Calculated properties

We ran HSE06 on Yb substituting for Si (site 1 of 2) in keatite (SiO2) (space group P43212) (1 in 12) and found that its calculated gap between the highest occupied and lowest unoccupied levels is 0.000 eV, its net spin magnetization integrated over the cell is 2 Bohr magnetons and its largest on-site spin moment is 0.999 Bohr magnetons.
We ran PET-OMat-S (machine-learned potential) on Ba4CaZn (space group #123) and found that its lowest zone-centre optic mode frequency (negative when imaginary) is 24.46 cm^-1.
We ran r2SCAN on Al3Ga3NP3As2 (space group Pm) and found that its V/N is 19.3 A^3/atom.
We ran r²SCAN+rVV10 on YNiAlGa (space group Cmc21) and found that its calculated bandgap energy is 0.00 eV.